Computed values

Compound	System	Method	Remark	Shortest bond from adsorbate O to surface Zr [Å]	Shortest bond from adsorbate Ru to surface O [Å]	Minimum H-bond length, surface O-H···O (H···acceptor distance) [Å]	Largest adsorption-induced change in Ru-O bond length [Å]
RuO4/hydroxylated m-ZrO2(-111), bridging OH density 4.5 nm⁻²	molecular adsorption, coverage 0.75 nm⁻²	r²SCAN+rVV10	a bond of the surface opens	2.18	2.12	1.83	0.113